First-principles data

| Formula | Symmetry | Case | Method | Remark | Result |
|---|---|---|---|---|---|
| Ti7CN6 | R-3m | - | DFT (r2SCAN) | - | average DOS within approximately ±0.4 eV of the Fermi level 0.382 states/eV per atom |
| VW$_{2}$Ta$_{3}$C$_{6}$ | P$\bar{6}$ | - | DFT (PBE) | - | average DOS within approximately ±0.4 eV of the Fermi level 0.447 states/eV per atom |
| Ru$_{2}$CoNiAl$_{4}$ | R$\bar{3}$m | - | DFT (PBEsol) | - | average DOS within approximately ±0.4 eV of the Fermi level 0.241 states/eV per atom |
| Ti3AlCrN5 | Cm | - | TPSS | - | average DOS within approximately ±0.4 eV of the Fermi level 0.376 states/eV per atom; spin polarization near the Fermi level -3.78 %; highest spin magnetic moment among all atomic sites 1.952 μB |
| zinc tin nitride | P$\bar{6}$m2 | neutral tin self-interstitial, periodic cell with 32 atoms | DFT (PBE) | - | average DOS within approximately ±0.4 eV of the Fermi level 0.088 states/eV per atom |
| S2 Se2 V1 W1 | P3m1 | neutral Se on the S site (next to 3 V), 24 atoms per supercell | r2SCAN+rVV10 | - | average DOS within approximately ±0.4 eV of the Fermi level 0.154 states/eV per atom; spin polarization near the Fermi level -32.07 %; total spin moment m$_{s}$ of the cell 3.789 μB; highest spin magnetic moment among all atomic sites 0.906 μB |
| iridium oxide | P4$_{2}$/mnm | - | WC | - | average DOS within approximately ±0.4 eV of the Fermi level 0.491 states/eV per atom |
| face-centered cubic gold | - | - | DFT (PBEsol) | - | average DOS within approximately ±0.4 eV of the Fermi level 0.284 states/eV per atom |
| Sn$_{3}$Ge$_{5}$CSi$_{3}$ | P3m1 | germanium-site aluminum (site 5 of 5), Al doping level: 6.67% | r2SCAN+rVV10 | - | average DOS within approximately ±0.4 eV of the Fermi level 0.092 states/eV per atom |
| MoAl$_{2}$ | Cmmm | aluminum-site gallium (site 2 of 3), 1-in-36 replacement | DFT (r2SCAN) | - | average DOS within approximately ±0.4 eV of the Fermi level 0.609 states/eV per atom |
| SnO | - | In substituting for Sn in a sheet, 25% In | DFT (PBEsol) | doubtful | average DOS within approximately ±0.4 eV of the Fermi level 0.355 states/eV per atom |
| ordered LaMg$_{0.25}$Zn$_{0.75}$ | Im$\bar{3}$m | - | DFT (PBE) | - | average DOS within approximately ±0.4 eV of the Fermi level 1.006 states/eV per atom; Voigt–Reuss–Hill shear modulus 23.36 GPa; aggregate Young's modulus Y (VRH) 59.20 GPa; maximum zone-centre vibrational frequency of the computational cell 219.3 cm-1; mixing energy relative to LaZn and LaMg in the Pm$\bar{3}$m structure 21.14 meV atom⁻¹; ν (Hill average) 0.267 |